Calculated properties

Q: What does PBEsol on HSE06 geometries give for a silicon-site vacancy in 4H-SiC (4H polytype, charge -3, spin 1/2, on the quasi-cubic site of Si, about Cs symmetry, nucleus: C with 3 Si at 1.83 to 1.84 Å, with the most spin) (remark: a mean over unlike nuclei or directions)?
A: The isotropic ¹³C hyperfine coupling a is 74.9 MHz, the axial ¹³C hyperfine coupling b (A∥ = a + 2b) is 44.2 MHz and the net spin on the atom (in its Voronoi cell) is 0.507 electrons.